Simulation summary

Mn2CoO6 in C2/m by r²SCAN+D3(BJ) (remark: not the ground state) → magnetic moment per atom 0.78 μ_B/atom
VFe2Pt2, film, in (001) orientation,, t_film ≈ 8 Å, surface ∥ parent {110}_tet by mBEEF (remark: doubtful) → magnetic moment per atom 0.86 μ_B/atom
V3WO8 in #71 by r²SCAN-L → magnetic moment per atom 0.42 μ_B/atom
CsUAuTe3 in #63 by PBEsol+SOC → magnetic moment per atom 0.28 μ_B/atom
Mg2FeGa3(10-10) in #194, 4.5 Å slab by DFT-HSE06 → magnetic moment per atom 0.52 μ_B/atom
Mn2PtPd(110) in #47, 8.9 Å slab by BLYP (remark: not the ground state) → magnetic moment per atom 2.19 μ_B/atom
strontium iron niobate(010) in #14, 8.3 Å slab by HISS (remark: not the ground state) → magnetic moment per atom 0.50 μ_B/atom
MnRhCoZn(110) in #216, 6.1 Å slab by DFT-PBEsol → magnetic moment per atom 1.01 μ_B/atom